We ran r2SCAN meta-GGA on a (0 1 1) slab of orthorhombic Ca3Al2Si2 (space group Immm) (half a plane of Ca termination above Ca and Si) and found that its direction-averaged surface stress (tensile positive) is 0.2 N/m.
When a (0 0 1) slab of tetragonal LaAgIn5 (space group P4/mmm) (half a plane of Ag termination above 2 In) is calculated with r2SCAN meta-GGA, the direction-averaged surface stress (tensile positive) is 1.0 N/m.